Simulation summary

Compound, Space group, System, experimental value, Functional, Remark, Result
rocksalt NaBr, Fm-3m, -, "a = 5.973 Å (cubic, 298 K, asymmetric X-ray film method), density = 3.2 g/cm³ (cubic, 298 K)", PBEsol, -, lattice constant a 5.923 Å; density 3.290 g/cm³; mean distance to the nearest neighbour 2.961 Å; shortest distance between two atoms 2.961 Å
(100) HgCd2SeTe2 surface, I-4m2, 4.6 Å film, -, PBE, -, calculated smallest direct gap 1.472 eV
Ag2CO3, P2_1/m, "Vac_O^{0} defect (3-fold site), 36-atom cell", "undoped Ag2CO3 (monoclinic, P21/m): band gap = 2.5 eV", HSE06@PBE, -, calculated widest gap near the Fermi level 2.276 eV; calculated gap between filled and empty levels 2.276 eV
Na2MoO4, I41/amd, "V substituting for Mo, 1 in 4", -, r2SCAN, -, net spin moment of the cell 1 μB; largest spin moment on one atom 0.236 μB
HgZnSiSe4, I-4, "Vac_Hg^{0} defect, 35-atom cell", -, PBEsol, "doubtful: the moment doesn't fit the electron count, so bands are partly filled on this k-mesh", net spin moment of the cell 1.71 μB; largest spin moment on one atom 0.266 μB
(001) marcasite-type CrSb2 surface, -, 6.3 Å film, -, MACE-MPA-0 (machine-learned potential), -, surface energy 0.68 J/m2
WMoS3Se, Cm, -, -, r2SCAN+D3(BJ), -, mean spacing of the layers 6.271 Å
Nb4InC3, P6_3/mmc, -, -, PBE, -, density of states within about 0.4 eV of the Fermi level 0.274 states/eV per atom